1. CMg2NTi4 in P-3m1, same cell size and shape as Mg2Zr4CN: r²SCAN-L density of states within about 0.2 eV of the Fermi level 0.895 states/eV per atom
2. TiCo2PtAl2 in Amm2: r²SCAN density of states within about 0.2 eV of the Fermi level 0.321 states/eV per atom, spin polarisation near the Fermi level 76.59 %, largest spin moment on one atom 1.226 μB
3. GaP2Zr6 in P-62m, +3% biaxial strain parallel to (0001), zero out-of-plane strain: r²SCAN density of states within about 0.2 eV of the Fermi level 0.306 states/eV per atom, energy relative to the unstrained cell 33.22 meV/atom, mean in-plane stress, positive in tension 8.587 GPa
4. MoNb2Ti in P4/mmm, +1% strain applied along the [001] axis: LDA density of states within about 0.2 eV of the Fermi level 1.310 states/eV per atom, mean Fermi velocity 4.094 10⁵ m/s, energy relative to the unstrained cell 0.636 meV/atom, uniaxial stress, positive in tension 1.700 GPa
5. AgAu6Nb in C2/m: WC density of states within about 0.2 eV of the Fermi level 0.455 states/eV per atom
6. Ti6GaN in R-3: LDA density of states within about 0.2 eV of the Fermi level 1.020 states/eV per atom
7. Fe7Ni2 in P-3m1, +3.6% (0001) biaxial strain: HSE06 density of states within about 0.2 eV of the Fermi level 0.266 states/eV per atom, spin polarisation near the Fermi level -17.31 %, largest spin moment on one atom 3.232 μB
8. Fe4ReY in F-43m: BEEF-vdW density of states within about 0.2 eV of the Fermi level 1.242 states/eV per atom, spin polarisation near the Fermi level 41.98 %, largest spin moment on one atom 2.189 μB
9. CdPd7 in Fm-3m: HISS density of states within about 0.2 eV of the Fermi level 1.013 states/eV per atom
10. CoRh3 in P6_3/mmc: r²SCAN-L density of states within about 0.2 eV of the Fermi level 1.006 states/eV per atom, spin polarisation near the Fermi level -11.85 %, largest spin moment on one atom 2.015 μB
11. CCrFe2Sn in P4/mmm: WC density of states within about 0.2 eV of the Fermi level 0.841 states/eV per atom, spin polarisation near the Fermi level -26.22 %, largest spin moment on one atom 1.447 μB
12. Ba2IrLaO6 in C2/m, -0.5% (001) biaxial strain: r²SCAN density of states within about 0.2 eV of the Fermi level 0.352 states/eV per atom, spin polarisation near the Fermi level -100 %, largest spin moment on one atom 1.199 μB, energy relative to the unstrained cell 0.426 meV/atom, mean in-plane stress, positive in tension -0.729 GPa